We ran PET-MAD-S 1.6 (machine-learned potential) on Zr2CSe (space group R-3m) and found that its elastic modulus C44 is 105.1 GPa, its Poisson's ratio (Voigt–Reuss–Hill average) is 0.220, its longitudinal sound speed in the polycrystalline material is 6.352 km s⁻¹, its shear sound speed (polycrystalline) is 3.806 km s⁻¹ and its θD from the mean sound velocity is 491.9 K.

When a Sb-on-Si substitution (SbSi) in TiSiO4 (space group F-43m) (site fraction 1/4) is calculated with PET-OMat-S+D3(BJ) (machine-learned potential), the substitution energy E_sub is 5.91 eV.

We ran DFT-PBEsol on Zr substituting for Nb in TaNbAl6 (space group Cmmm) (under -0.75% of biaxial strain in the (010) plane ({001} on the underlying tetragonal axes), 1 in 4) and found that its substitution energy E_sub is -0.09 eV.

When a neutral C vacancy defect (VC) (site 8 of 8) in SnSi7C8 (space group Cm) (32-atom supercell, referenced to the pure elements) is calculated with DFT-PBEsol, the formation energy is 2.32 eV.